First-principles data

amorphous HfO2 film surface with an areal OH density of 6.7/nm², reaction [C4H9S]* + HfCpCl3 → Cl* + [C4H9S]Hf(C5H5)Cl2 (HfCpCl3 = trichloro(cyclopentadienyl)hafnium) at a full inhibitor layer of butanethiol (bound by BuSH + OH* → C4H9S* + H2O; 3.3 per nm²), 1.19 nm² cell, gas at 10 Pa
functional: transition-state theory on optB88-vdW//r2SCAN+rVV10
remark: not checked against measurements; from a constrained structure, not a true saddle; in the adsorbed product the ligand only bridges to the surface; one patch of a glass that a learned potential made; the constraint may raise the top; the products lie above the transition state; with estimated vibrations
log10 of the net turnover frequency in s⁻¹ at 150 °C, neglecting competing reactions: -1.3
log10 of the net turnover frequency in s⁻¹ at 250 °C, neglecting competing reactions: 1.2
log10 of the net turnover frequency in s⁻¹ at 350 °C, neglecting competing reactions: 0.8